Simulation summary

With HSE06, we obtain for InAlP2 (space group #122) a V/N of 22.9 Å^3/atom.
Calculations on Mg2Ni3Si Laves phase with PBEsol+DMFT yield a maximum long-time d-shell magnetic moment in the paramagnetic phase of 0.043 μB, a largest instantaneous d-shell moment m_inst of 0.928 μB and a quasiparticle mass renormalisation of 1.227.
Calculations on NbGeSe (space group #129) with rVV10 yield a calculated energy band gap of 0.00 eV.
Calculations on Ti6GaN (space group #148) with LDA yield an electronic density of states near the Fermi level (within about 0.2 eV) of 1.008 states/eV per atom.
Calculations on ZrRuTe (space group #216) with N12 yield a bulk modulus B of 156 GPa.
With vdW-DF-cx, we obtain for HRhS2 (space group Pmn21) (+1% biaxial strain in the (010) plane) a V/N of 15.7 Å^3/atom.
Calculations on Al4P2AsSb (space group #160) (at 2 GPa) with HSE06 yield a calculated energy band gap of 0.74 eV.
With PET-MAD-S 1.6 (machine-learned potential), we obtain for Li2LaInTe4 (space group #10) a V/N of 29.5 Å^3/atom.